Task: estimate the HSE06 result for a vanadium dopant on a Ti site in anatase O2Ti (ground-state structure at each charge state q) (remark: the supercell may bias an open shell's anisotropy; not checked against measurements).
Answer: slope of the defect formation energy versus biaxial strain in the (001) plane (tensile positive) for charge state 0 6 meV/%, strain sensitivity of the defect formation energy under [100] uniaxial tensile stress, signed minimum over orientations (q = 0) -18 meV/% and strain derivative of the defect formation energy for uniaxial stress along [100] (tensile strain positive), charge state 0, maximum over defect orientations 23 meV/%

Task: estimate the DD-r2SCAN result for a vanadium dopant on an In site in bixbyite In2O3 (#206) (ground-state structure at each charge state q) (remark: the supercell may bias an open shell's anisotropy; not checked against measurements).
Answer: (dE_f/dε_∥)_min over orientations, (001) biaxial strain, tension positive, q = +1, EF = E_VBM 79 meV/%, largest (most positive) strain derivative of the formation energy among defect orientations, (001) biaxial tension, charge state +1, Fermi level at the valence band maximum 108 meV/%, lowest slope of formation energy vs. tensile strain among defect orientations, uniaxial stress along [110], charge +1, Fermi level at the valence band maximum 17 meV/% and maximum strain derivative of the defect formation energy over orientations, uniaxial tension along [110], charge state +1, Fermi level at the VBM 37 meV/%

Task: estimate the DD-r2SCAN result for Al on Zr's site next to a vacancy of O in HfZrO4 (Pc) (an ordered alloy, in its lowest form at each charge) (remark: the supercell may bias an open shell's anisotropy; not checked against measurements).
Answer: slope of the defect formation energy versus biaxial strain in the (001) plane (tensile positive) for charge state 0 86 meV/% and dE_f/dε (uniaxial stress ∥ [100], tensile ε > 0, q = 0) 12 meV/%

Task: estimate the HSE06 result for F on O's site next to N on O's site in rutile SnO2 (P42/mnm) (in its lowest form at each charge) (remark: the supercell may bias an open shell's anisotropy; not checked against measurements).
Answer: biaxial strain coefficient of the formation energy ((001) plane, tensile strain positive) in charge state +1, Fermi energy at the valence-band maximum -40 meV/% and slope of defect formation energy vs. tensile strain, uniaxial stress along [100], charge +1, Fermi level at the valence band edge -8 meV/%

Task: estimate the DD-r2SCAN result for a Li dopant on a Ga site in β-Ga2O3 (#12) (ground-state structure at each charge state q) (remark: the supercell may bias an open shell's anisotropy; not checked against measurements).
Answer: biaxial strain coefficient of the formation energy ((001) plane, tensile strain positive) in charge state -1, Fermi energy at the valence-band maximum -28 meV/% and slope of defect formation energy vs. tensile strain, uniaxial stress along [100], charge -1, Fermi level at the valence band edge -10 meV/%

Q: What does r²SCAN give for interstitial Si in α-quartz SiO2 (P3221) (in its lowest form at each charge) (remark: a doubtful state; the supercell may bias an open shell's anisotropy; depends on the cell's size; not checked against measurements)?
A: The biaxial strain coefficient of the formation energy ((001) plane, tensile strain positive) in charge state +1, Fermi energy at the valence-band maximum is -182 meV/%, the lowest slope of formation energy vs. tensile strain among defect orientations, uniaxial stress along [100], charge +1, Fermi level at the valence band maximum is -115 meV/% and the maximum strain derivative of the defect formation energy over orientations, uniaxial tension along [100], charge state +1, Fermi level at the VBM is -23 meV/%.

Q: What does DD-r2SCAN give for a Cu dopant on an Y site in cubic O3Y2 (#206) (ground-state structure at each charge state q) (remark: the supercell may bias an open shell's anisotropy; not checked against measurements)?
A: The slope of the defect formation energy versus biaxial strain in the (001) plane (tensile positive) for charge state 0 is 134 meV/%, the strain sensitivity of the defect formation energy under [110] uniaxial tensile stress, signed minimum over orientations (q = 0) is 39 meV/% and the strain derivative of the defect formation energy for uniaxial stress along [110] (tensile strain positive), charge state 0, maximum over defect orientations is 70 meV/%.

Task: estimate the DD-r2SCAN result for an Os dopant on a Zr site in monoclinic O2Zr (ground-state structure at each charge state q) (remark: the supercell may bias an open shell's anisotropy; not checked against measurements).
Answer: slope of the defect formation energy versus biaxial strain in the (001) plane (tensile positive) for charge state 0 103 meV/% and dE_f/dε (uniaxial stress ∥ [100], tensile ε > 0, q = 0) 2 meV/%